First-principles data

Ti8SiC3 (R-3m, no. 166), Zr-on-Ti substitution (Zr(Ti)) (3-fold site), 1/16 substitution / r2SCAN+SOC / density of states within about 0.4 eV of the Fermi level: 0.640 states/eV per atom
ZrScN2 (R-3m, no. 166), As-on-N substitution (As(N)), 1/14 substitution / HSE / density of states within about 0.4 eV of the Fermi level: 0.199 states/eV per atom